formula	symmetry	case	functional	remark	result
atomic H adsorbed on Ni/Si-terminated NiSi(111) precovered with 5.2 CH3 per nm²	-	1.16 nm² cell	r²SCAN+rVV10//rev-vdW-DF2	the same calculation in rev-vdW-DF2 missed its lab check on clean surfaces	formation energy relative to H$_{2}$(g) -0.01 eV; adsorption energy penalty vs. the clean surface (positive = weaker binding) 0.73 eV
MgZnO2	Pmc21	interstitial Pt, an ordered alloy	G0W0@r²SCAN + r²SCAN relaxation energies	a lower state may be missing; spin-orbit coupling matters here, and is left out; less sure for a partly filled d or f shell; the host's gap may be too narrow; not converged with the cell's size; not checked against measurements	transition level ε(2+/+) measured from the VBM 1.90 eV; transition level ε(+/0) measured from the VBM 2.37 eV
N abstraction from N$_{2}$O* forming NO* and N* on Mo(110) functionalized with 2.3 acac per nm²	-	1.75 nm² cell, acac: acetylacetonate	optB88-vdW//rev-vdW-DF2	the same calculation in rev-vdW-DF2 missed its lab check on clean surfaces' barriers; the layer rearranges into a higher form than its reference, and a lower one may exist; an adsorbed state may be short-lived; it may split as it lands; the layer has a lower arrangement that the search missed; the barrier may be too high, as the path starts above the reactants' lowest state	reaction barrier measured from the adsorbed reactant 0.90 eV
Ga vacancy near the Al$_{2}$SiO$_{5}$/GaN(0001) interface	-	3.5 Å into GaN from interface 1, Ga-face GaN (0001) / Al$_{2}$SiO$_{5}$, 4-fold N coordination	HSE06	one site in one model; the defect moves or rebonds away from this site	total spin moment in charge state +4 1 μ_B; nearest N–N spacing across the vacancy for q = +4 1.42 Å; Hirshfeld spin on the main spin-bearing atom, N, q = +4 0.44 μ_B
amorphous In-Ga-O with In:Ga = 3:1	-	H on metal at an O vacancy holding two H (charge +2)	LAK on r²SCAN geometries	such values missed their lab check, which had only other elements; a learned potential made the glass; some sites include a lasting rearrangement of the glass	absolute ²H quadrupole coupling constant C_Q, averaged over 8 sites 0.058 MHz; minimum magnitude of the ²H quadrupolar coupling constant C_Q over 8 sites 0.022 MHz; max abs(C_Q) for ²H over 8 sites 0.103 MHz; ²H C_Q magnitude std. dev. (1σ, 8 sites) 0.031 MHz
hydroxylated wurtzite ZnO(10-10), with 3.0 terminal OH, 3.0 bridging OH and 3.0 H2O per nm²	-	surface O atom (bonded to H and 3 Zn; donating an H bond to O; 1.6 Å below the adsorbate-free surface's top heavy atom) beside reacted EtSH (split into C2H5S (on Zn) and H2O (with OH from the slab, with no bond to the surface)), coverage 0.75 per nm²	r²SCAN on r²SCAN+rVV10 geometries	other products may be lower	ground-state QTAIM charge of O -1.33 e; O Bader charge (core-hole state, incl. hole charge) -0.84 e
bare Pd(111)	-	O atom (bonded to C, and to Pd of the surface) of intact adsorbed Mo(CO)6, coverage 0.95 per nm²	RPBE ΔSCF on r²SCAN+rVV10 geometries	not checked against measurements; at best metastable, as a reacted form is lower	core-level shift (CLS) of O 1s, after addition of the surface's pre-adsorption work function, with respect to O bound to C in the free hexacarbonylmolybdenum(0) molecule -3.75 eV
a Ga vacancy with added 2 H near the interface of SiO2 on the polar faces of GaN	-	3.3 Å into the GaN from interface 1, the Ga face, (0001), of GaN against SiO2	HSE06	one site in one model; this method missed its lab check	(0/-1) charge transition level above the VBM of GaN 0.89 eV
loss of one H atom from adsorbed CNH$_{2}$ to the Pt(111) surface, leaving CNH* and H*	-	-	rev-vdW-DF2	-	N-H separation at the saddle point for the dissociating bond 1.44 Å; transition-state imaginary-mode wavenumber with immobile slab atoms, sign dropped 1291 cm⁻¹; transition-state net Bader charge of the adsorbate -0.03 e; ΔZPE‡ (forward) -0.18 eV
WS$_{2}$	-	struck S lattice atom, 2H stacking, PKA with 3 bonded W, 150-atom cell, 0 K, lattice from r2SCAN+rVV10, launched along [-0.11 -0.89 1 -0.55] (104° from a bonded neighbour), path 1.1 Å from the S atom 4.7 Å in front	r²SCAN molecular dynamics	-	peak kinetic energy of the most energetic secondary recoil for a primary recoil of 17.2 eV 3.6 eV
single interstitial Zr atom in a-W$_{4}$N	-	largest interstitial voids as initial sites, relaxed, arithmetic mean over sites	PBEsol on r²SCAN geometries	not checked against measurements; a learned potential made the glass; the glass settled further at some sites	solution energy relative to bulk Zr 0.02 eV
single Nb atom on free-standing ML 1H-WS$_{2}$ with an in-plane S divacancy, both vacancies in the top face at adjacent sites	-	-	r²SCAN+rVV10	not checked against measurements; from below, a trap on the path costs more to leave	energy barrier for penetration through the sheet from above, measured from the landing site 4.25 eV; ΔE‡ for upward passage through the sheet, relative to the landing site on the lower face 1.00 eV